{"formula": "polar Pca2₁ ZrO2 containing Lu on 12.5% of cation sites together with compensating O-site vacancies on 3.12% of O sites", "case": "stress-free, one quasi-random Zr28Lu4O62 cell, single domain, axis 1 the long one and 3 along the polarization as counted from fluorite", "xc": "HSE", "remark": "not checked against measurements; the polar phase is strongly distorted", "elastic constant C11 [GPa]": 328, "elastic constant C22 [GPa]": 393, "elastic constant C33 [GPa]": 385, "elastic constant C23 [GPa]": 132, "elastic constant C13 [GPa]": 96, "elastic constant C12 [GPa]": 131}
{"formula": "wurtzite AlN with 8.33% Gd on the cation sublattice", "case": "(0001) film at -2% biaxial strain, one quasi-random Al44Gd4N48 cell, single domain", "xc": "r2SCAN+rVV10", "remark": "not checked against measurements", "elastic constant C11 [GPa]": 382, "elastic constant C12 [GPa]": 164, "elastic constant C13 [GPa]": 121, "elastic constant C33 [GPa]": 380, "elastic constant C44 [GPa]": 96}
{"formula": "polar orthorhombic (Pca21) HfO2 with N on 1.56% of the anion sites and F on 1.56% of the anion sites", "case": "stress-free, Hf32O62NF cell, single domain, axis 1 the long one and 3 along the polarization as counted from fluorite", "xc": "r²SCAN", "remark": "not checked against measurements", "elastic constant C11 [GPa]": 390, "elastic constant C22 [GPa]": 416, "elastic constant C33 [GPa]": 414, "elastic constant C23 [GPa]": 135, "elastic constant C13 [GPa]": 112, "elastic constant C12 [GPa]": 148}
{"formula": "wurtzite AlN with Y on 50% of the cation sites", "case": "stress-free, one quasi-random Al24Y24N48 cell, single domain", "xc": "GGA-PBEsol", "remark": "not checked against measurements", "elastic constant C11 [GPa]": 202, "elastic constant C12 [GPa]": 128, "elastic constant C13 [GPa]": 112, "elastic constant C33 [GPa]": 160, "elastic constant C44 [GPa]": 74}